First-principles data

tetragonal (P42/nmc) ZrO2 with Al on 12.5% of the cation sites and compensating vacancies on 3.12% of the O sites, clamped to the polar phase's (001) plane at 0% biaxial strain, in its own lowest orientation, one quasi-random Zr28Al4O62 cell by DFT-LDA (remark: not checked against measurements; the tetragonal cell is distorted, and is tetragonal only on average) => computed energy gap (counting any defect levels) 3.78 eV
polar orthorhombic (Pca21) ZrO2 with Zn on 3.12% of the cation sites and compensating vacancies on 1.56% of the O sites, (001) film at 0% biaxial strain, one quasi-random Zr31ZnO63 cell, uniform polarization reversal with the polar and spacer layers swapping roles by HSE06 on r2SCAN+rVV10 geometries => computed energy gap (at the transition state) 5.32 eV
antipolar orthorhombic Pbca Hf$_{0.5}$Zr$_{0.5}$O$_{2}$ with a terbium cation fraction of 18.8% and a compensating oxygen-vacancy concentration of 4.69% of O sites, zero pressure, one Hf$_{13}$Zr$_{13}$Tb$_{6}$O$_{61}$ SQS by DFT (PBEsol) (remark: not checked against measurements; the antipolar phase is strongly distorted; a more distorted form of the stress-free antipolar phase is lower; 4f levels left out) => computed energy gap (counting any defect levels) 3.77 eV
polar Pca2₁ HfO$_{2}$ with cation-site fractions of 6.25% La and 6.25% V, zero pressure, one Hf$_{28}$La$_{2}$V$_{2}$O$_{64}$ SQS by HSE06 on r2SCAN+rVV10 geometries (remark: not checked against measurements) => computed energy gap (counting any defect levels) 3.20 eV
a bilayer of H-WSeTe (Se-W-Te from the bottom) in AbA BaB stacking, sites lettered from the bottom, anions in capitals by r2SCAN+rVV10 (remark: not checked against measurements) => computed energy gap 0.83 eV
antipolar orthorhombic Pbca ZrO$_{2}$ with a lanthanum cation fraction of 6.25% and a compensating oxygen-vacancy concentration of 1.56% of O sites, +1% biaxial strain relative to the polar phase's (001) plane, lowest-energy orientation for this phase, one Zr$_{30}$La$_{2}$O$_{63}$ SQS cell by DFT (PBEsol) (remark: not checked against measurements) => computed energy gap (counting any defect levels) 3.53 eV
an SnS-type monolayer of Sn2SSe (Sn and S above, Sn and Se below), relaxed from a polar start by r2SCAN+rVV10 (remark: not checked against measurements) => computed energy gap 1.56 eV
antipolar orthorhombic (Pbca) HfO2 with S on 6.25% of the anion sites, stress-free, Hf32O60S4 cell by r2SCAN meta-GGA (remark: not checked against measurements) => computed energy gap (counting any defect levels) 3.19 eV
polar Pca2₁ ZrO$_{2}$ with cation-site fractions of 6.25% Mg and 6.25% Mo, fully relaxed, one Zr$_{28}$Mg$_{2}$Mo$_{2}$O$_{64}$ SQS, uniform switching through the tetragonal P4_2/nmc structure by HSE06 on r2SCAN+rVV10 geometries => computed energy gap (at the transition state) 3.43 eV
antipolar Pbca ZrO$_{2}$ co-doped with 6.25% La on the cation sublattice and 3.12% Cl on the anion sublattice, zero pressure, one Zr$_{30}$La$_{2}$O$_{62}$Cl$_{2}$ SQS by r2SCAN+rVV10 (remark: not checked against measurements) => computed energy gap (counting any defect levels) 4.03 eV
wurtzite Zn0.67Mg0.33O with La on 4.17% of the cation sites and compensating vacancies on 2.08% of the cation sites, stress-free, one quasi-random Zn29Mg16La2O48 cell by HSE06 on r2SCAN+rVV10 geometries (remark: this method missed its lab check) => computed energy gap (counting any defect levels) 3.32 eV
tetragonal P42/nmc HfO$_{2}$ with Y and P substituting 3.12% and 3.12% of the cations, respectively, zero pressure, one Hf$_{30}$YPO$_{64}$ SQS by HSE06 on r2SCAN+rVV10 geometries (remark: not checked against measurements) => computed energy gap (counting any defect levels) 6.25 eV
sphalerite-structure AlN:(In,La) with 4.17 at.% In and 4.17 at.% La relative to all cations, zero pressure, one Al$_{44}$In$_{2}$La$_{2}$N$_{48}$ SQS by HSE06 on r2SCAN+rVV10 geometries (remark: this method missed its lab check) => computed energy gap (counting any defect levels) 4.00 eV
polar orthorhombic (Pca21) Hf$_{0.5}$Zr$_{0.5}$O$_{2}$ with Y on 12.5% of the cation sites and compensating vacancies on 3.12% of the O sites, -2% biaxial strain relative to the polar phase's (001) plane, lowest-energy orientation for this phase, one Hf$_{14}$Zr$_{14}$Y$_{4}$O$_{62}$ SQS cell by HSE06 on r2SCAN+rVV10 geometries (remark: not checked against measurements) => computed energy gap (counting any defect levels) 5.33 eV
polar orthorhombic (Pca21) Hf0.5Zr0.5O2 with C on 1.56% of the anion sites and compensating vacancies on 1.56% of the O sites, stress-free, one quasi-random Hf16Zr16CO62 cell by HSE06 on r2SCAN+rVV10 geometries (remark: not checked against measurements) => computed energy gap (counting any defect levels) 3.70 eV
tetragonal P42/nmc HfO$_{2}$ with Ba and Mo substituting 3.12% and 3.12% of the cations, respectively, zero pressure, one Hf$_{30}$BaMoO$_{64}$ SQS by DFT-LDA (remark: not checked against measurements) => computed energy gap (counting any defect levels) 2.22 eV
perovskite SrZrO$_{3}$ with 1 Zr replaced by Ce in a supercell of 8 formula units, P$\bar{1}$ phase, no external stress by DD-PBE0 on r2SCAN+rVV10 geometries (remark: not checked against measurements) => computed energy gap 4.91 eV
ZrO$_{2}$:Ti (Pca2₁, Ti on 12.5% of cation sites), (111) film biaxially strained by -2%, one Zr$_{28}$Ti$_{4}$O$_{64}$ SQS, P reversal in 32 f.u., lowest path found, path unconstrained by HSE06 on r2SCAN+rVV10 geometries => computed energy gap (at the transition state) 4.69 eV
B-Gd co-doped h-BN-like AlN (12.5% B, 12.5% Gd of cation sites), constrained to be planar, zero pressure, one Al$_{36}$B$_{6}$Gd$_{6}$N$_{48}$ SQS by HSE06 on r2SCAN+rVV10 geometries (remark: this method missed its lab check; 4f levels left out) => computed energy gap (counting any defect levels) 3.24 eV
planar-constrained hexagonal h-GaN with 16.7% of the cations replaced by Sb, zero pressure, one Ga$_{40}$Sb$_{8}$N$_{48}$ SQS by HSE06 on r2SCAN+rVV10 geometries (remark: this method missed its lab check) => computed energy gap (counting any defect levels) 1.13 eV
rocksalt MgO with 2 Hf_Mg and 2 V_Mg per 16 f.u., lowest-energy configuration found, relaxed to zero stress, space group C2/m by DFT (PBEsol) (remark: not checked against measurements) => computed energy gap 4.34 eV
polar orthorhombic (Pca21) ZrO$_{2}$ with Be on 3.12% of the cation sites and compensating vacancies on 1.56% of the O sites, -2% biaxial strain relative to the polar phase's (001) plane, lowest-energy orientation for this phase, one Zr$_{31}$BeO$_{63}$ SQS cell by HSE06 on r2SCAN+rVV10 geometries (remark: not checked against measurements) => computed energy gap (counting any defect levels) 5.04 eV
monoclinic P21/c ZrO$_{2}$ co-doped with Ge (6.25%) and Ti (6.25%) on the cation sublattice, zero pressure, one Zr$_{28}$Ge$_{2}$Ti$_{2}$O$_{64}$ SQS by r2SCAN+rVV10 (remark: not checked against measurements) => computed energy gap (counting any defect levels) 3.41 eV
rutile TiO2 with 1 Zn for Ti and 1 interstitial Zn in 16 formula units, lowest arrangement found, stress-free, space group Cm by DFT (PBEsol) (remark: not checked against measurements; the rutile cell can't hold a distortion that may lower it) => computed energy gap 1.84 eV